DFT results

| Formula | Space group | System | Functional | Remark | Result |
|---|---|---|---|---|---|
| Nb2W2S3Se5 | Pm | P replacing Se (P_Se) (site 1 of 5), site fraction 1/10 | rVV10 | - | electronic density of states near the Fermi level (within about 0.4 eV) 0.492 states/eV per atom |
| AgIn4(001) surface | I4/m | thickness t = 9.8 Å | HSE | doubtful: the cells may differ in a second way, such as a distortion that only some of them made, so their differences needn't come from the stated change | electronic density of states near the Fermi level (within about 0.2 eV) 0.339 states/eV per atom |